At the GGA-PBEsol level, Bi2TaNbO8 (Pm) shows an electron effective mass of 1.07 m_e.

According to DFT-LDA, a nanosheet of SnGeS$_2$ (Pmc2$_1$, No. 26) (layer count 3) has an electron effective mass of 0.55 m_e.

At the PBE+D3(BJ) level, PbGeSi$_4$N$_8$ (Pm, No. 6) shows an electron effective mass of 0.60 m_e.

At the GGA-PBEsol level, BaSr4O5 (Immm) (remark: doubtful) shows an electron effective mass of 0.51 m_e.

According to PBE+D3(BJ), HfZrCl8 (P2) (remark: doubtful) has an electron effective mass of 6.67 m_e.

According to PBEsol+D3, BiTeI (P63mc) has an electron effective mass of 0.32 m_e.

At the vdW-DF level, CsRbLiInCl6 (R3m) shows an electron effective mass of 0.82 m_e.

At the WC level, Pb$_2$MoWO$_8$ (I$\bar{4}$, No. 82) shows an electron effective mass of 1.08 m_e.

At the PBE+D3(BJ) level, Bi$_2$Sb$_2$Se$_3$Te$_3$ (Cm, No. 8) (remark: doubtful: the gap is so narrow that the bands may be inverted) shows an electron effective mass of 0.15 m_e.

At the DFT-LDA level, thallium indium sulfide (I222, No. 23) (remark: doubtful) shows an electron effective mass of 0.49 m_e.

At the r²SCAN+D3(BJ) level, Sb$_3$GaS$_4$Te$_2$ (Cm, No. 8) shows an electron effective mass of 0.35 m_e.

At the GGA-PBEsol level, HgZn4S5 (R3m) shows an electron effective mass of 0.13 m_e.

At the r²SCAN+D3(BJ) level, Ge$_3$Si$_3$P$_4$As$_2$ (Cm, No. 8) shows an electron effective mass of 0.30 m_e.

According to GLLB-SC, HfSn$_2$GeSi$_2$N$_8$ (Pm, No. 6) has an electron effective mass of 0.33 m_e.

At the rev-vdW-DF2 level, a nanosheet of GeBiSbTe₄ (R3m, no. 160) (1 monolayer) shows an electron effective mass of 0.09 m_e.

At the r²SCAN level, Y$_6$Sc$_4$InGaN$_{12}$ (C2/m, No. 12) shows an electron effective mass of 0.31 m_e.

At the rev-vdW-DF2 level, GeBi$_2$Se$_4$ (R3m, No. 160) shows an electron effective mass of 0.27 m_e.

According to PBE+D3, Cd₃SSeTe (No. 44) has an electron effective mass of 0.07 m_e.

According to r²SCAN, Si$_2$GeS$_6$ (C2, No. 5) (remark: doubtful) has an electron effective mass of 0.65 m_e.

According to r²SCAN+D3(BJ), In$_3$Se$_2$S (Cm, No. 8) has an electron effective mass of 0.14 m_e.

At the PBE+D3(BJ) level, a nanosheet of CuTeBr (Fddd, No. 70) (layer count 2) shows an electron effective mass of 0.74 m_e.

According to r²SCAN+D3(BJ), HfSn$_2$S$_2$Se$_4$ (Cm, No. 8) has an electron effective mass of 0.98 m_e.

At the GGA-PBEsol level, H2Zn4AsPO10 (P1) shows an electron effective mass of 0.39 m_e.

At the r²SCAN level, Mg$_2$Hf$_2$ZrTiO$_{10}$ (Cm, No. 8) (remark: doubtful) shows an electron effective mass of 5.66 m_e.

According to r²SCAN, In4ScAlAs6 (P3m1) has an electron effective mass of 0.09 m_e.

According to GGA-PBE, Mg4ZnO5 (C2/m) has an electron effective mass of 0.32 m_e.

According to optB86b-vdW, Ga₄AlInN₆ (No. 8) has an electron effective mass of 0.17 m_e.

According to GGA-PBEsol, TaNbV$_2$O$_{10}$ (Pm, No. 6) has an electron effective mass of 1.43 m_e.

According to PW91, Ti$_2$GeO$_6$ (C2, No. 5) (remark: doubtful) has an electron effective mass of 1.80 m_e.

According to GGA-PBE, a nanosheet of Ga$_2$SeS has an electron effective mass of 0.19 m_e.

At the GGA-PBEsol level, Sc$_2$GaN$_3$ (I4/mmm, No. 139) shows an electron effective mass of 0.23 m_e.

At the BLYP level, Al$_3$InP$_2$AsSb (Pmm2, No. 25) shows an electron effective mass of 0.10 m_e.